First-principles data

At the DFT-r2SCAN level, the (001) surface plane of Fe3Zn10 intermetallic (Fmm2) shows a surface energy of 1.47 J/m².

At the r2SCAN+U level, magnesium molybdenum oxide (MgMo2O4) (Fd-3m) shows a lead of the lowest order, collinear or not, over parallel spins of 217 meV per magnetic atom.

According to HSE06+D3, Tl4As2S5 (Cm) has a volume of 25.9 Å³ per atom.

According to DFT-HSE06, CuV2O6 (P-1) (temperature: 300) has a share of the heat-carrying phonons' scattering that is by four-phonon collisions at 300 K by the Boltzmann equation in HSE06 of 22.6 % and a free path beyond which half of the heat is carried at 300 K by the Boltzmann equation in HSE06 of 4.8 nm.

According to DFT-r2SCAN, the (11-20) surface plane of silver scandium selenide (AgScSe2) (P3m1) has a surface energy of 0.51 J/m².

According to strained cells' levels (r2SCAN, without spin-orbit coupling), orthorhombic BaCu2Se2 has a holes' deformation potential of 2.0 eV.

At the DFT-r2SCAN level, Hf2MoPd intermetallic (Fm-3m) shows a net magnetic moment of 0.00 μB per atom.

According to r2SCAN+rVV10, lithium zirconium telluride (LiZr3Te6) (P-31m) has a volume of 28.8 Å³ per atom.

According to DFT-r2SCAN, CaZn intermetallic (Cmcm) has a density of 3.36 g/cm³, an energy above competing phases of -4 meV/atom, a cohesive energy of 2.03 eV/atom and a states at Fermi level of 0.75 per eV per atom. Measurements on it find a density of 3.23 g/cm³ (CrB type, X-ray density, X-ray diffraction).

At the DFT-r2SCAN level, titanium molybdenum arsenide (TiMoAs2) (P21/m) shows a net magnetic moment of 0.00 μB per atom.

According to DFT-r2SCAN, strontium silver oxide (SrAg2O2) (I41/amd) has a shear modulus of 21 GPa and a Young's modulus of 58 GPa.

At the r2SCAN+rVV10 level, thallium tin selenide (TlSnSe3) (P-1) shows a shear modulus of 9 GPa and a Young's modulus of 24 GPa.

At the r2SCAN, from the optical spectrum level, nickel aluminum germanide (Ni4Al3Ge) (R3) shows a plasma energy of the free electrons of 4.08 eV.

According to DFT-HSE06, ordered Mg0.5Zn0.5O (R-3m) has a static dielectric constant of 15.9.

At the r2SCAN+U level, ZnWO4 (P2/c) shows a share of the heat-carrying phonons' scattering that is by four-phonon collisions at 300 K by the Boltzmann equation in r2SCAN+U of 7.4 %.

At the Boltzmann equation in r2SCAN level, La3Cu3Bi4 intermetallic (I-43d) shows a share of the lattice thermal conductivity that is tunnelling between modes at 300 K by the Boltzmann equation in r2SCAN of 9.40 %, a ratio of the best direction's lattice thermal conductivity to the worst's at 300 K by the Boltzmann equation in r2SCAN of 1.00, a lattice thermal conductivity in its worst direction at 300 K by the Boltzmann equation in r2SCAN of 2.36 W/(m K), a mean width of the phonons, as a share of their frequency, at 300 K by the Boltzmann equation in r2SCAN of 1.09 % and a mean lattice thermal conductivity at 300 K by the Boltzmann equation in r2SCAN of 2.36 W/(m K).